## Ga2SiS5 (P21/c, #14)
r2SCAN+rVV10 results
theoretical band gap: 2.60 eV

## copper manganese tantalum fluoride (Cu8MnTa10F60) (I4/m, #87)
r2SCAN+U results
enthalpy of formation: -3.01 eV per atom

## Th2N2Te(001) (I4/mmm, #139)
r2SCAN+rVV10 results
E_vac − E_VBM: 6.00 eV

## Sr2Y2CP2 (P4/nmm)
r²SCAN results
volume per atom: 28.7 Å³ per atom

## Cu2AuSn (Pmmn)
r²SCAN results
bulk modulus K: 114 GPa

## Ba2TiSi2O8 (P4bm, #100)
HSE results
magnetization M: 0.00 μB/atom

## Cr2OsO6 (P42/mnm)
r²SCAN results
largest atomic magnetic moment: 2.19 Bohr magnetons
saturation magnetisation μ_0M_s: 0.00 T
lowest energy among non-FM spin configurations, referenced to FM: -84 meV per magnetic atom

## mercury manganese fluoride (Hg2MnF6) (C2/c, #15)
r2SCAN+U+rVV10 results
volume per atom: 13.6 Å³ per atom

## yttrium indium oxide (YIn3O6) (R-3, #148)
r²SCAN results
theoretical band gap: 2.53 eV

## Ca2Y2MnFeZr2O12 (Cc, #9)
r²SCAN results
volume per atom: 12.1 Å³ per atom

## ZrNiCu2 intermetallic (Pnma, #62)
r²SCAN results
magnetization M: 0.00 μB/atom

## YPdRuO5 (Pbam)
r²SCAN results
enthalpy of formation: -1.82 eV per atom